Computed values

Ca₂YMg₆ (space group P6/mmm); DFT-r2SCAN; ε1 at 633 nm -8.8; ε″(633 nm) 9.7
TiRh₂Au (space group P4/mmm); DFT-r2SCAN; on-site magnetic moment m_Ti -0.10 μB; on-site magnetic moment m_Rh 0.27 μB; on-site magnetic moment m_Au 0.07 μB